{"formula": "C10H18N8O14U", "sg": "No. 2", "xc": "r²SCAN+rVV10", "number of 2p electrons per oxygen atom in filled states": 4.4, "DOS-weighted average of E − E_VBM over occupied O 2p states [eV]": -3.14, "number of 2p electrons per nitrogen atom in filled states": 2.5, "DOS-weighted average of E − E_VBM over occupied N 2p states [eV]": -6.66, "number of 1s electrons per hydrogen atom in filled states": 0.7, "DOS-weighted average of E − E_VBM over occupied H 1s states [eV]": -5.59}
{"formula": "TiTaMoMn", "sg": "F-43m", "xc": "r2SCAN", "number of 3d electrons per manganese atom in filled states": 5.7, "barycentre of the filled part of the Mn 3d band referenced to the Fermi energy [eV]": -2.24}
{"formula": "YCo3Ge2", "sg": "No. 191", "xc": "r2SCAN", "number of 4d electrons per yttrium atom in filled states": 2.2, "barycentre of the filled part of the Y 4d band referenced to the Fermi energy [eV]": -2.51, "number of 3d electrons per cobalt atom in filled states": 8.0, "barycentre of the filled part of the Co 3d band referenced to the Fermi energy [eV]": -1.59, "number of 4s electrons per germanium atom in filled states": 1.4, "barycentre of the filled part of the Ge 4s band referenced to the Fermi energy [eV]": -9.59}
{"formula": "Y8PtAg2", "sg": "No. 12", "xc": "r2SCAN", "number of 4d electrons per yttrium atom in filled states": 2.1, "barycentre of the filled part of the Y 4d band referenced to the Fermi energy [eV]": -1.40, "number of 5d electrons per platinum atom in filled states": 8.9, "barycentre of the filled part of the Pt 5d band referenced to the Fermi energy [eV]": -3.75, "number of 4d electrons per silver atom in filled states": 9.7, "barycentre of the filled part of the Ag 4d band referenced to the Fermi energy [eV]": -5.28}
{"formula": "Cs5As2Br12", "sg": "No. 166", "xc": "r²SCAN+rVV10", "number of 5p electrons per cesium atom in filled states": 6.0, "barycentre of the filled part of the Cs 5p band referenced to the Fermi energy [eV]": -7.16, "number of 4s electrons per arsenic atom in filled states": 1.9, "barycentre of the filled part of the As 4s band referenced to the Fermi energy [eV]": -9.98, "number of 4p electrons per arsenic atom in filled states": 2.5, "number of 4p electrons per bromine atom in filled states": 5.5}
{"formula": "Ba16Pt3Ag5", "sg": "No. 8", "xc": "r2SCAN", "number of 5p electrons per barium atom in filled states": 6.0, "barycentre of the filled part of the Ba 5p band referenced to the Fermi energy [eV]": -14.56, "number of 5d electrons per platinum atom in filled states": 9.5, "barycentre of the filled part of the Pt 5d band referenced to the Fermi energy [eV]": -3.10, "number of 4d electrons per silver atom in filled states": 9.9, "barycentre of the filled part of the Ag 4d band referenced to the Fermi energy [eV]": -5.22}
{"formula": "Sr2In3Sn", "sg": "No. 8", "xc": "r2SCAN", "number of 5s electrons per indium atom in filled states": 1.3, "barycentre of the filled part of the In 5s band referenced to the Fermi energy [eV]": -5.64, "number of 5p electrons per indium atom in filled states": 2.4, "barycentre of the filled part of the In 5p band referenced to the Fermi energy [eV]": -2.57, "number of 5s electrons per tin atom in filled states": 1.5, "barycentre of the filled part of the Sn 5s band referenced to the Fermi energy [eV]": -7.42}
{"formula": "YRh6Ga5", "sg": "No. 65", "xc": "r2SCAN", "number of 4d electrons per yttrium atom in filled states": 2.2, "barycentre of the filled part of the Y 4d band referenced to the Fermi energy [eV]": -3.63, "number of 4d electrons per rhodium atom in filled states": 8.4, "barycentre of the filled part of the Rh 4d band referenced to the Fermi energy [eV]": -2.98, "number of 4s electrons per gallium atom in filled states": 1.0, "barycentre of the filled part of the Ga 4s band referenced to the Fermi energy [eV]": -7.86}